formula  system  functional  remark  C_Q (e²qQ/h) of ⁶⁷Zn [MHz]
amorphous Ga-Zn-O with Ga:Zn = 1:5  Zn atom (bonded to 4 O; 3.70 Å from the defect) at an O vacancy with one H 2.3 Å away (charge -1; as H on metal; the missing O was bonded to 1 Ga and 3 Zn; the metals nearest to the vacant site are Zn at 1.3 Å, Ga at 1.5 Å, Zn at 2.0 Å, Zn at 2.4 Å and Zn at 3.5 Å)  LAK on r2SCAN geometries  such values missed their lab check; a learned potential made the glass; metals trap two of the electrons, and in HSE06 such forms are almost never as stable as charge +1  22.5